{"formula": "Cd1 Hg1 Se2", "sg": "P3m1, trigonal", "xc": "r2SCAN+rVV10", "slope of E_g versus pressure [meV/GPa]": 28.4, "computed volumetric deformation potential of the energy gap [eV]": -1.52, "computed volume deformation potential of the minimum direct band gap [eV]": -1.52, "hydrostatic bulk modulus [GPa]": 53.4}
{"formula": "Ga1 In1 N2", "sg": "I-42d, tetragonal", "xc": "r²SCAN", "slope of E_g versus pressure [meV/GPa]": 26.0, "computed volumetric deformation potential of the energy gap [eV]": -4.31, "computed volume deformation potential of the minimum direct band gap [eV]": -4.31, "hydrostatic bulk modulus [GPa]": 166}
{"formula": "Hf1 Se4 Te1", "sg": "P2/m, monoclinic", "xc": "r2SCAN+rVV10", "slope of E_g versus pressure [meV/GPa]": -81.8, "computed volumetric deformation potential of the energy gap [eV]": 2.12, "computed volume deformation potential of the minimum direct band gap [eV]": 2.12, "hydrostatic bulk modulus [GPa]": 25.9}
{"formula": "tetragonal barium titanate", "sg": "P4mm, tetragonal", "measured": "bulk modulus 162 GPa", "xc": "r²SCAN", "slope of E_g versus pressure [meV/GPa]": 8.0, "computed volumetric deformation potential of the energy gap [eV]": -0.92, "hydrostatic bulk modulus [GPa]": 115}
{"formula": "C14H8Br2", "sg": "P2_1, monoclinic", "xc": "r2SCAN+rVV10", "slope of E_g versus pressure [meV/GPa]": -82.5, "computed volumetric deformation potential of the energy gap [eV]": 1.02, "computed volume deformation potential of the minimum direct band gap [eV]": 0.60, "hydrostatic bulk modulus [GPa]": 12.3}
{"formula": "Ca3(BO3)2", "sg": "R-3c", "xc": "r²SCAN", "slope of E_g versus pressure [meV/GPa]": 72.1, "computed volumetric deformation potential of the energy gap [eV]": -6.23, "computed volume deformation potential of the minimum direct band gap [eV]": -6.59, "hydrostatic bulk modulus [GPa]": 86.4}
{"formula": "O9 Sr3 Ti2 Zr1", "sg": "C2/m, monoclinic", "xc": "r²SCAN", "slope of E_g versus pressure [meV/GPa]": 19.8, "computed volumetric deformation potential of the energy gap [eV]": -3.44, "computed volume deformation potential of the minimum direct band gap [eV]": -3.31, "hydrostatic bulk modulus [GPa]": 174}
{"formula": "GdOF (gadolinium oxyfluoride)", "sg": "R-3m, rhombohedral", "xc": "r²SCAN", "slope of E_g versus pressure [meV/GPa]": 19.1, "computed volumetric deformation potential of the energy gap [eV]": -2.68, "computed volume deformation potential of the minimum direct band gap [eV]": -2.68, "relative change in magnetic moment per unit volumetric strain, (dM/M)/(dV/V)": 0.02, "hydrostatic bulk modulus [GPa]": 140}
{"formula": "Fe4 Ge1 O8", "sg": "C2/m, monoclinic", "xc": "r2SCAN+U", "slope of E_g versus pressure [meV/GPa]": 1.2, "computed volumetric deformation potential of the energy gap [eV]": -0.19, "computed volume deformation potential of the minimum direct band gap [eV]": -0.24, "relative change in magnetic moment per unit volumetric strain, (dM/M)/(dV/V)": 0.07, "hydrostatic bulk modulus [GPa]": 157}
{"formula": "Cr2 Mg1 Mn4 O12", "sg": "C2, monoclinic", "xc": "r2SCAN+U+rVV10", "slope of E_g versus pressure [meV/GPa]": -2.7, "computed volumetric deformation potential of the energy gap [eV]": 0.18, "computed volume deformation potential of the minimum direct band gap [eV]": 0.08, "relative change in magnetic moment per unit volumetric strain, (dM/M)/(dV/V)": 0.14, "hydrostatic bulk modulus [GPa]": 65.9}
{"formula": "ErSF", "sg": "P4/nmm", "xc": "r²SCAN", "remark": "4f levels left out", "slope of E_g versus pressure [meV/GPa]": -25.6, "computed volumetric deformation potential of the energy gap [eV]": 3.12, "computed volume deformation potential of the minimum direct band gap [eV]": 3.12, "hydrostatic bulk modulus [GPa]": 122}
{"formula": "Al1 H8 K1 N4", "sg": "C222_1, orthorhombic", "xc": "r²SCAN", "slope of E_g versus pressure [meV/GPa]": 149, "computed volumetric deformation potential of the energy gap [eV]": -2.51, "computed volume deformation potential of the minimum direct band gap [eV]": -2.88, "hydrostatic bulk modulus [GPa]": 16.8}